Computed values

rVV10 run on C12H8N2Te4 (P-1) finished: bulk modulus B = 22 GPa
r2SCAN-L run on Mg4VO5 (I4/m), spins parallel finished: calculated energy band gap = 1.2 eV
PBEsol run on WCuRu3 (Cm) finished: heat of formation = 0.1 eV/atom
AM05 run on VSiC2 (P3m1), +1% uniaxial strain along [11-20] finished: calculated energy band gap = 0.0 eV
MACE-MPA-0 (machine-learned potential) run on SrPtMnGe2 (I-4m2) finished: lowest optical phonon frequency at Γ (imaginary shown as negative) = 65.68 cm⁻¹
r²SCAN run on monoclinic Pb2MgCdSn2Se6 (C2), -1.5% isotropic strain within the (010) plane finished: calculated energy band gap = 0.3 eV
r²SCAN run on trigonal In6P4AsSb (P3m1), -1% isotropic strain within the (0001) plane finished: E_strain = 2.331 meV atom⁻¹, mean in-plane stress σ∥ (positive = tensile) = -1.338 GPa
SG4 run on tetragonal CaSn2Zn3O6 (P4mm) finished: near-Fermi-level density of states (DOS, window half-width ≈ 0.4 eV) = 0.040 states/eV per atom
PBEsol run on trigonal YSc2S3 (P-3m1), -3% uniaxial strain parallel to [11-20] finished: volume per atom = 18 Å³/atom
r²SCAN run on Lu2Pt5Si2 (P4/mmm) (remark: without LO-TO splitting) finished: top zone-centre optical mode = 489 cm⁻¹
SevenNet-0 (machine-learned potential) run on rhombohedral Y2Hf2Ni3 (R-3m) finished: lowest optical phonon frequency at Γ (imaginary shown as negative) = 76.94 cm⁻¹
BLYP run on hexagonal Pd5Cu (P-6m2) finished: near-Fermi-level density of states (DOS, window half-width ≈ 0.2 eV) = 1.673 states/eV per atom